{"compound": "In4Se", "space_group": "P-421c", "method": "DFT (PBE)", "computed E_gap [eV]": 0.00}
{"compound": "NiPd2PtSi2", "space_group": "P3m1, No. 156", "method": "DFT (PBE)", "DOS within ~0.2 eV of EF [states/eV per atom]": 0.352}
{"compound": "Se2W", "space_group": "P6_3/mmc, No. 194", "system": "on the lattice of HfSe2", "method": "rVV10", "⟨dNN⟩ [angstrom]": 2.670, "⟨dNN⟩ (W site, 6-fold coordination) [angstrom]": 2.670}
{"compound": "Hg2SSe", "space_group": "Amm2, No. 38", "method": "rVV10", "a-axis lattice constant [angstrom]": 3.917, "unit cell dimension b [angstrom]": 3.803, "unit cell dimension c [angstrom]": 13.50, "density [g/cm^3]": 8.460, "⟨dNN⟩ [angstrom]": 2.733, "shortest Hg nearest-neighbor distance [angstrom]": 2.657}